Simulation summary

Calculations on one O atom on free-standing graphene with a four-atom hole (one C and its three neighbours) (where it lands) with r2SCAN+rVV10 (remark: bonds of the sheet break open) yield a distance from the midplane of the sheet of 0.00 Å, an O Bader charge of -1.16 e, a local magnetic moment of O (PAW sphere) of 0.00 Bohr magnetons, a shortest distance between the guest O and the C atoms of the sheet of 1.36 Å, a maximum atomic displacement Δr_max within the membrane of 0.33 Å and a net spin magnetisation of 0.00 Bohr magnetons.
Calculations on one Si atom on free-standing pristine monolayer 1H-WS2 (where it lands) with r2SCAN+rVV10 yield a distance from the midplane of the sheet of 3.76 Å, a Si Bader charge of 0.43 e, a local magnetic moment of Si (PAW sphere) of 0.44 Bohr magnetons, a shortest distance between the guest Si and the S atoms of the sheet of 2.20 Å, a maximum atomic displacement Δr_max within the membrane of 0.03 Å and a net spin magnetisation of 2 Bohr magnetons.